Computed values

Crystal, Space group, System, Functional, Remark, Result
5-atom In cluster on the bare TaC(100) surface, -, energetically best mounded or standing shape, r2SCAN+rVV10, -, "shortest In-In distance in the cluster 3.04 Å; nearest-neighbor distance to a surface C atom 2.38 Å; overall charge state of the cluster from Bader charge analysis 0.48 e; sum of the Hirshfeld spin moments of the cluster atoms 0.0 Bohr magnetons; adhesion energy of the cluster to the support, without cluster relaxation energy (positive = attractive) 6.98 eV"
Si at the fcc Cu Σ7 (321)[-111] symmetric tilt GB, -, areal solute density 1/0.96 nm⁻², RPBE, the same calculation in r2SCAN missed its lab check, "E_seg,min (from a bulk Cu substitutional site, negative if bound) -0.38 eV"
β-Si3N4(0001) with 6.0 NH2 and 6.0 NH per nm², -, "etch step (*N)2(*NH)Si(OCH3) + HF(g) → (*N)2(*NH)SiF + CH3OH(g) (HF replacing OCH3), 1.50 nm² cell", r2SCAN+rVV10, this method missed its lab check on barriers, activation energy from the adsorbed state 2.02 eV
wet-etch step in which H3PO4 in water breaks the Si-O bond of the SiO2 cluster model Si(OH)3-OSi(OH)3, -, "associative pathway, 3 additional explicit waters, etchant concentration 1 mol/L", LC-ωPBE-D3(BJ)/SMD//B3LYP-D4, this method missed its lab check, "reactant-complex free energy at 25 °C, referenced to the free reactants 5.5 kJ/mol"
"rearranged form of amorphous SiO2 with free OH, after adsorbing 0.7 HF per nm²", -, "reaction HF(g) → HF(surface, split or whole), 1.45 nm² cell", rev-vdW-DF2//r2SCAN+rVV10, "not checked against measurements; a rebuilt layer, which a real surface needn't reach; its edge-sharing tetrahedra may be unusually reactive; one patch of a glass that a learned potential made", average ΔE of reaction over the coverage range from zero to the present coverage -2.37 eV
Ir(acac)(CO)2 adsorbed on Ir(211) precovered with 6.6 CH3 per nm², -, "1.82 nm² cell, acac: acetylacetonate", rev-vdW-DF2, -, shortest bond from adsorbate Ir to surface Ir 2.61 Å; closest C(ads)–Ir(surf) contact 1.99 Å; closest O(ads)–Ir(surf) contact 2.01 Å; longest C–C bond in the adsorbed species 1.50 Å; longest intra-adsorbate C-O bond length 1.33 Å; intramolecular Ir–O bond length of the adsorbed species 2.14 Å
In-Zn-O in the amorphous phase (In:Zn at. ratio 1:3), -, "Zn atom (bonded to 5 O; to 4 O without the defect; 2.54 Å from the defect) at an O vacancy holding two H (charge +2; as one H on metal and a hydroxyl; the missing O was bonded to 3 In and 1 Zn; nearest metals Zn at 1.7 Å, In at 2.0 Å, In at 2.6 Å, In at 3.0 Å and In at 3.6 Å)", HSE06 on r2SCAN geometries, such values missed their lab check; a learned potential made the glass, ⁶⁷Zn quadrupole coupling constant (C_Q) -30.8 MHz
In-Zn-O in the amorphous phase (In:Zn at. ratio 5:1), -, "In atom (bonded to 5 O; to 6 O without the defect; 2.55 Å from the defect) at an O vacancy holding one H (charge +1; as H on metal; the missing O was bonded to 2 In and 1 Zn; nearest metals Zn at 1.9 Å, In at 2.2 Å, In at 2.6 Å, Zn at 2.7 Å and In at 3.3 Å)", r2SCAN, "such values missed their lab check, which had only other elements; a learned potential made the glass; includes a lasting rearrangement of the glass", quadrupole coupling constant C_Q of ¹¹⁵In -235 MHz; EFG tensor asymmetry 0.60
SiO2/Si0.75Ge0.25(001) strained to Si, -, "Si dangling bond (backed by two Si and one Ge, a model of the Pb1 centre) with Sb in place of the Si near the interface, within Si0.75Ge0.25, 1.0 Å from interface no. 1", HISS, one site in one model; not checked against measurements, passivation reaction energy (negative if exothermic) exchanging atoms with rhombohedral Sb and Si (Fermi level at mid-gap of Si0.75Ge0.25) -0.81 eV
a bilayer of α-In2Se3-type Al2Se3 (fourfold side down) in AbBcA BaAcB stacking, -, "sites lettered from the bottom, anions in capitals", HSE06-D3(BJ) on r2SCAN+rVV10 geometries, not checked against measurements, dipole potential step (upper vacuum relative to lower vacuum) -3890.4 mV
a single Hf adatom on bare NiAl(110), -, -, RPBE, the same calculation in r2SCAN+rVV10 missed its lab check on metal adatoms, adsorption energy relative to the free atom (negative = bound) -4.314 eV
In-Zn-O in the amorphous phase (In:Zn at. ratio 1:1), -, "In atom (bonded to 5 O; to 4 O without the defect; 2.60 Å from the defect) at interstitial H (charge +1; as a hydroxyl; nearest metals Zn at 2.5 Å, In at 2.6 Å, In at 2.6 Å, In at 2.7 Å and In at 3.1 Å)", r2SCAN, "not checked against measurements; a learned potential made the glass; includes a lasting rearrangement of the glass; without the cell's charged background, about 0.2 eV higher per unit of positive charge; with the core hole its sign may differ", "initial-state ΔBE(In 1s) vs. the In mean in the defect-free film 0.31 eV; ΔEB(In 1s, initial state) with respect to the same site in the defect-free cell -0.17 eV"
gas-phase oxidative addition of SiH2Cl2 to [Ir(acac)(cod)] to give [IrH(SiHCl2)(acac)(cod)], -, "acac: acetylacetonate, cod: 1,5-cyclooctadiene", transition-state theory with Eckart tunneling on ωB97M-V//ωB97X-D3(BJ), "this method missed its lab check on rates; overstated, as the saddle lies below the reactants; may be far slower at low pressure", "log10 rate constant (cm3 molecule-1 s-1, 100 °C, high-P limit) -16.5; log10 rate constant (cm3 molecule-1 s-1, 200 °C, high-P limit) -16.4; log10 rate constant (cm3 molecule-1 s-1, 300 °C, high-P limit) -16.3; log10 rate constant (cm3 molecule-1 s-1, 400 °C, high-P limit) -16.2"
4H-SiC, No. 186, "carbon self-interstitial adjacent to substitutional sulfur on the carbon site, C(h) site, total magnetization 1 μ_B (q = +1) and 0 μ_B (q = 0), metastable structure at q = +1", HSE06, it has rearranged away from the named sites; such values missed their lab check, "PL FWHM (0 K, electron capture, initial charge +1) 0.40 eV"
"bare θ-TaN(0001), ending in Ta", -, "surface Ta atom (bonded to 3 N, and to 2 O and Cl of the adsorbate; level with the adsorbate-free surface's top heavy atom) beside reacted MoO2Cl2 (split into ClMo (on Ta), 2 × O (on Ta) and Cl (on Ta)), coverage = 1.12/nm2", PBEsol ΔSCF on r2SCAN+rVV10 geometries, "its lab check passed, but had no case like this; the surface is metastable, as it has a lower form; its calibration, in a metal, may not carry over; other products may be lower", "Ta 4f7/2 binding energy (referenced to the Fermi level, calibrated to one measured line) 23.34 eV"
gas-phase dissociative electron attachment e⁻ + Sc(tBu)Cl2 → Sc(tBu)Cl⁻ (rearranged) + Cl, -, -, PBE0-D3(BJ)//ωB97X-D3(BJ), not checked against measurements, thermochemical threshold at 0 K 4.44 eV